According to r2SCAN with HSE06 band edges, the point defect V_Zn in Sr₂ZnN₂ (I4/mmm) has an ε(+2/+3) − E_v of 0.24 eV, an E_c − ε(+2/+3) of 1.43 eV, an ε(+1/+2) − E_v of 0.91 eV and an E_c − ε(+1/+2) of 0.77 eV.